{"formula": "TiPtSi", "sg": "#62", "case": "r2SCAN-relaxed structure, b < a < c", "xc": "PBEsol + Boltzmann transport with a constant mean free path", "remark": "the same calculation in r2SCAN missed its lab check", "apparent carrier density 1/(e·abs(⟨R_H⟩)) at 295 K [×10²² cm⁻³]": 0.155, "Hall mobility at 295 K divided by the mean free path in nm [cm²/(V s)]": 4.89}
{"formula": "gaseous ZrI3", "case": "name: zirconium triiodide", "xc": "ωB97M-V//ωB97X-D3(BJ)", "remark": "not checked against measurements; a ground state's spin is unsure; probably a little low, as the bonds to iodine come out too short", "negative-ion vertical detachment energy [eV]": 2.00}
{"formula": "amorphous In-Zn oxide (In:Zn = 1:5)", "case": "Zn atom (bonded to 5 O; to 4 O without the defect; 3.23 Å from the defect) at an O vacancy (charge +2; the missing O was bonded to 3 In; nearest metals In at 2.1 Å, In at 2.3 Å, In at 2.9 Å, Zn at 2.9 Å and Zn at 3.1 Å)", "xc": "r²SCAN", "remark": "such values missed their lab check; a learned potential made the glass; includes a lasting rearrangement of the glass", "electric quadrupole interaction constant C_Q(⁶⁷Zn) [MHz]": 10.6, "asymmetry η_Q of the quadrupole coupling tensor": 0.53}
{"formula": "Ru(C2H4)Cl(CO)3(ads) → RuCl(CO)3(ads) + C2H4(ads) on RuAl(100) with Al termination", "xc": "harmonic transition-state theory on optB88-vdW//rev-vdW-DF2", "remark": "the same calculation in rev-vdW-DF2 missed its lab check on barriers; further bonds break past the saddle", "log10(k_1/s⁻¹), forward step, T = 200 °C": 7.0, "log10(k_1/s⁻¹), forward step, T = 300 °C": 8.3, "log10(k_1/s⁻¹), forward step, T = 400 °C": 9.2, "log10 of the reverse rate coefficient in s⁻¹ per surface site at 300 °C, for unit coverages of the reacting species": 1.7}
{"formula": "rutile TiO2 with 1 Mg for Ti and 1 O vacancy in 8 formula units", "case": "lowest arrangement found, (001) film at -2% biaxial strain, space group Cm, the ideal rutile cell's axes a ≤ b, single domain at 0 K and fixed strain", "xc": "PBEsol", "remark": "the same calculation in r2SCAN+rVV10 missed its lab check; the cell is polar, so this may be a frozen ferroelectric's response; undoped rutile TiO2 comes out much too soft", "lowest principal static k-value": 66.7, "intermediate principal static relative permittivity": 108, "ε_static (largest eigenvalue)": 109}
{"formula": "amorphous multicomponent oxide with In, Ga and Zn cations in a mole ratio of 1:1:4", "case": "Ga atom (bonded to 4 O; 2.38 Å from the defect) at an O vacancy (charge +2; the missing O was bonded to 2 In, 1 Ga and 1 Zn; nearest metals In at 1.9 Å, Zn at 2.0 Å, Ga at 2.4 Å, In at 2.6 Å and Zn at 3.2 Å)", "xc": "r²SCAN", "remark": "such values missed their lab check; a learned potential made the glass", "C_Q(⁷¹Ga) [MHz]": 31.8, "asymmetry η_Q of the quadrupole coupling tensor": 0.57}
{"formula": "polar orthorhombic (Pca21) Hf0.5Zr0.5O2", "case": "(011) film at 0% biaxial strain, one quasi-random Hf16Zr16O64 cell", "xc": "LDA", "remark": "not checked against measurements", "mean static relative permittivity at constant strain": 22.8, "static dielectric constant normal to the film at fixed strain": 24.1, "mean high-frequency relative permittivity": 5.33, "static relative permittivity ε_r along the long axis a at constant strain": 20.1, "κ along b (static, fixed strain)": 25.1, "ε_33^S (static, polar axis c)": 23.0}
{"formula": "amorphous Ir80N20", "case": "melt-quenched, atoms at rest", "xc": "LDA + Kubo-Greenwood on PBEsol geometries", "remark": "the same calculation in r2SCAN missed its lab check on glasses; some light atoms bonded to each other; a learned potential made the glass", "zero-temperature resistivity [micro-ohm cm]": 116}
{"formula": "Re", "sg": "#194", "case": "titanium diffusion via vacancies, on the Re sublattice, in a pair with one Re vacancy", "xc": "RPBE on r²SCAN geometries", "remark": "not checked against measurements", "E_m (3D) [eV]": 1.57, "maximum saddle-point energy of the dopant-moving jumps, with the lowest dopant–vacancy pair as zero [eV]": 0.24, "solute–vacancy binding enthalpy at 0 K (positive when the pair is bound) [eV]": 0.22}
{"formula": "SiO2 on Si(001) (model 3)", "case": "O atom (bonded to 2 Si at 1.60 Å with an angle of 162°; 3.2 Å from the defect's centre; 2.2 Å into the amorphous SiO2 from the interface) at a Si dangling bond (backed by three Si) with added F (charge 0; 0.1 Å into the Si from the interface) in a stack", "xc": "HSE06 ΔSCF", "remark": "atoms' shifts narrowly missed their lab check; one small model of the interface", "O 1s BE shift vs. the same atom without the defect [eV]": -0.11}
{"formula": "amorphous Si3N4 surface with 4.3 F/nm² and 4.3 NH/nm²", "case": "etch step (*N)SiF3 + H(g) → *NH + SiF3(g) (H• breaking the last Si-N back bond, from the N side; once the site has reacted with 2 HF), at a site with one Si that starts bonded to F at 1.57, F at 1.58, F at 1.58 and N at 1.67 Å, whose 1.67 Å bond breaks, 1.16 nm² cell", "xc": "transition-state theory on HSE06-D3(BJ)//r²SCAN+rVV10", "remark": "this method missed its lab check on barriers; a lower path may exist; its edge-sharing tetrahedra may be unusually reactive; one patch of a glass that a learned potential made; one site of one small amorphous model; semilocal DFT tends to lower or remove radicals' barriers; the surface is metastable, as it has a lower form", "log10 of the reaction rate per free site in s⁻¹ from the gas phase at 1 Torr and 25 °C": -17.1, "log10 of the reaction rate per free site in s⁻¹ from the gas phase at 1 Torr and 250 °C": -7.6, "log10 of the reaction rate per free site in s⁻¹ from the gas phase at 1 Torr and 600 °C": -2.5}
{"formula": "surface reaction Ta(NH2)Cl4* → TaCl4* + NH2* on the N termination of ε-phase TaN(10-11)", "xc": "harmonic transition-state theory on r²SCAN+rVV10//rev-vdW-DF2", "remark": "the same calculation in rev-vdW-DF2 missed its lab check on barriers", "log10 of the reverse rate coefficient in s⁻¹ per surface site at 300 °C, for unit coverages of the reacting species": 0.1}
{"formula": "bare W(110)", "case": "reaction MoCl5 → MoCl4* + Cl* at a full inhibitor layer of C6H6 (bound by C6H6 → C6H5* + ½ H2; 2.7 per nm²), 1.48 nm² cell, gas at 10 Pa", "xc": "transition-state theory on optB88-vdW//r²SCAN+rVV10", "remark": "not checked against measurements; each molecule is taken to wait as the bound ion; from a constrained structure, not a true saddle; the adsorbed precursor is ionized, so this holds only at about one per cell; the inhibitors move aside, over an unknown barrier; the product can fall back, so it assumes a further step that takes 1 s; the rate leaves out the wait in a deeper state, so may be far too fast; the top may be a constrained point on the way into the layer; with estimated vibrations", "log10 of the site-normalized net reaction rate in s⁻¹ at 250 °C, with competing channels neglected": -4.5, "log10 of the site-normalized net reaction rate in s⁻¹ at 400 °C, with competing channels neglected": -1.9, "log10 of the site-normalized net reaction rate in s⁻¹ at 550 °C, with competing channels neglected": -2.7}
{"formula": "Ta2Si", "sg": "#140", "xc": "r²SCAN+SOC", "remark": "not checked against measurements", "ρ₀λ product along a (constant mean free path approximation) [×10⁻¹⁶ Ω m²]": 26.1, "(ρ₀λ)_c, constant mean free path [×10⁻¹⁶ Ω m²]": 19.4, "directionally averaged resistivity–mean free path product, constant-λ approximation [×10⁻¹⁶ Ω m²]": 23.4}
{"formula": "elementary step Al(CH3)3* + RhCl3* → Al(CH3)3Cl* + RhCl2* on Al/Rh-terminated RhAl(110)", "xc": "r²SCAN+rVV10//rev-vdW-DF2", "remark": "this method puts whole depositions too far uphill; a pose with a barely broken bond is lower", "reaction energy E_rxn, non-interacting separate adsorbates [eV]": -0.41}
{"formula": "polar orthorhombic (Pca21) Hf0.5Zr0.5O2 with Ti on 6.25% of the cation sites", "case": "zero stress, one Hf15Zr15Ti2O64 special quasirandom structure (SQS)", "xc": "PBEsol", "remark": "not checked against measurements", "arithmetic mean of the Voigt and Reuss bulk moduli [GPa]": 196, "VRH shear modulus [GPa]": 104}
{"formula": "interstitial hydrogen close to the interface of a HfO2/SiO2 bilayer on (001)-oriented Si0.75Ge0.25 biaxially strained to the Si lattice constant", "case": "6.6 Å inside Si0.75Ge0.25 from interface 4, where its bottom (001) surface meets SiO2, bonds to 2 Si in charge state +1 and to 1 Si in charge state -1", "xc": "HSE06", "remark": "one site in one model; a metastable level; this method missed its lab check; includes rebonding", "E_T,vert(-1→0) − E_V(Si0.75Ge0.25) [eV]": 0.13, "structural relaxation energy after vertical charging, q = -1 to q = 0 [eV]": 0.18, "configuration coordinate displacement ΔQ for the 0/-1 transition [amu^½ Å]": 6.4}
{"formula": "pair of neutral Mg and Au atoms in vacuum", "case": "ΔE = E_pair − ΣE_atom, lowest electronic state identified", "xc": "scalar-relativistic LDA", "remark": "not checked against measurements", "potential energy of interaction with the atoms 0.6 Å apart [eV]": 776.5, "potential energy of interaction with the atoms 0.7 Å apart [eV]": 458.0, "potential energy of interaction with the atoms 0.8 Å apart [eV]": 282.0, "potential energy of interaction with the atoms 0.9 Å apart [eV]": 178.4, "potential energy of interaction with the atoms 1 Å apart [eV]": 114.8, "potential energy of interaction with the atoms 1.1 Å apart [eV]": 73.50}
{"formula": "low-density a-InGaZnO4 (ρ = 4.75 g/cm³)", "case": "O atom (bonded to 1 In, 2 Ga and 1 Zn at 1.83 to 2.35 Å), pristine, quenched model 7", "xc": "r²SCAN", "remark": "such values missed their lab check; a learned potential made the glass", "¹⁷O quadrupole coupling C_Q (eQV_zz/h) [MHz]": -3.76, "asymmetry η_Q of the quadrupole coupling tensor": 0.27}
{"formula": "polar orthorhombic (Pca21) Hf0.5Zr0.5O2 with Ge on 3.12% of the cation sites", "case": "stress-free, one quasi-random Zr16Hf15GeO64 cell, single domain, axis 1 the long one and 3 along the polarization as counted from fluorite", "xc": "r²SCAN", "remark": "not checked against measurements", "piezoelectric coefficient d33 [pm/V]": -1.8, "piezoelectric coefficient d31 [pm/V]": -5.2, "piezoelectric coefficient d32 [pm/V]": -2.1, "piezoelectric coefficient d15 [pm/V]": -4.9, "piezoelectric coefficient d24 [pm/V]": 8.8, "clamped-film piezoelectric coefficient d33,f along c [pm/V]": -3.76}
{"formula": "gaseous ethylene glycol", "case": "O atom (bonded to H and C; O-C 1.42 Å), isolated-molecule calculation", "xc": "PBEsol ΔSCF on r²SCAN+rVV10 geometries", "O 1s BE (vs. E_vac, one-point calibration to experiment) [eV]": 538.69, "XPS chemical shift of O 1s vs. O bonded to 2 H in H2O(g) [eV]": -1.21}
{"formula": "ZrCp(NMe2)3 adsorbed on bare Mo(110)", "case": "adsorbed as the whole molecule, 0.89 per square nanometre", "xc": "r²SCAN+rVV10", "Q_Bader(adsorbate), net [e]": -0.54, "ΔΦ [eV]": -1.67}
{"formula": "Si2Cl6(ads) on NiSi2(111) with Si termination", "xc": "RPBE//rev-vdW-DF2", "remark": "the same calculation in rev-vdW-DF2 missed its lab check", "ΔE_ads (negative for stable adsorption) [eV]": 0.38, "formation energy taking HCl(g), SiH4(g) and H2(g) as reference states [eV]": -3.64}
{"formula": "1T-HfS2", "case": "point defect Zr_Hf", "xc": "DD-RSH-CAM", "only stable charge state [e]": 0.00}
{"formula": "clean TiN(100) surface after uptake of 22.4 F atoms/nm²", "case": "cell area 0.71 nm²", "xc": "r²SCAN+rVV10", "remark": "a rebuilt layer, which a real surface needn't reach; from a provisional projection; the slab may be too thin", "mean ICOHP in the unmodified structure for the back bonds to N that remain intact when surface Ti binds 1 added F and is lifted [eV]": -3.09, "mean ICOHP per surviving Ti–N back bond on the modified surface (lifted surface Ti bonded to 1 of the added F atoms) [eV]": -3.02}
{"formula": "amorphous multicomponent oxide with In, Ga and Zn cations in a mole ratio of 2:1:1", "case": "H atom (of a hydroxyl; nearest O at 0.986 and 1.69 Å; its O has In at 2.24 Å (which has 5 O), In at 2.29 Å (6 O), In at 2.31 Å (5 O)) at an O vacancy holding two H (charge +2; as one H on metal and a hydroxyl; the missing O was bonded to 1 In, 1 Ga and 1 Zn; nearest metals Ga at 1.8 Å, Zn at 2.1 Å, In at 2.1 Å, Ga at 3.0 Å and Zn at 3.6 Å)", "xc": "LAK on r²SCAN geometries", "remark": "such values missed their lab check, which had only other elements; a learned potential made the glass; includes a lasting rearrangement of the glass", "C_Q (e²qQ/h) of ²H [MHz]": 0.221, "asymmetry η_Q of the quadrupole coupling tensor": 0.06}
{"formula": "hydroxylated alpha-phase Al2O3 (0001) with 15.3 × 10¹⁴ bridging OH groups per cm²", "case": "C atom (bonded to 3 H and C; one of 3 alike) of intact adsorbed InEt3, adsorption density 0.73 nm⁻²", "xc": "PBEsol ΔSCF on r²SCAN+rVV10 geometries", "remark": "not checked against measurements", "core-level C 1s binding-energy shift (relative to C bonded to 3 H and C in gaseous InEt3) [eV]": -1.36}
{"formula": "Ni2Si", "sg": "#62", "case": "point defect Al_Si", "xc": "r²SCAN + defect scattering theory", "remark": "not checked against measurements", "orientationally averaged specific residual resistivity (dilute limit) [μΩ cm per at.%]": 2.80, "dilute-limit defect resistivity per at.% for current along a [μΩ cm per at.%]": 2.83, "b-axis residual resistivity per atomic percent in the dilute limit [μΩ cm per at.%]": 2.46, "c-axis residual resistivity per atomic percent in the dilute limit [μΩ cm per at.%]": 3.09}
{"formula": "gas-phase dissociative electron attachment e⁻ + SnMe2I → SnMeI⁻ + CH3", "xc": "PBE0-D3(BJ)//ωB97X-D3(BJ)", "remark": "not checked against measurements", "0 K thermochemical limit for the reaction [eV]": 0.02}
{"formula": "the gas-phase dissociative ionization e⁻ + MoF2(OH) → MoF2 + OH⁺ + 2 e⁻", "xc": "B2GP-PLYP-D3(BJ)//ωB97X-D3(BJ)", "remark": "not checked against measurements", "0 K thermochemical limit for the reaction [eV]": 17.39}
{"formula": "clean Rh(111)", "case": "O atom (in O2; bonded to O, and to Rh of the surface) of reacted O3 (split into O (on Rh) and O2 (on Rh)), adsorption density 1.01 nm⁻²", "xc": "r²SCAN on r²SCAN+rVV10 geometries", "remark": "other products may be lower", "Bader charge on O in the ground state [e]": -0.35, "Bader charge on O in the core-hole state, including the charge of the hole [e]": -0.29, "core-hole-induced increase in the adsorbate's Bader electron count (overestimates CT)": 0.85}
{"formula": "pair of neutral Na and Hg atoms in vacuum", "case": "lowest state identified, atoms colliding head-on, vs. initial relative kinetic energy", "xc": "scalar-relativistic CCSD(T)", "remark": "not checked against measurements", "minimum approach distance at an energy of 1000 eV [Å]": 0.548}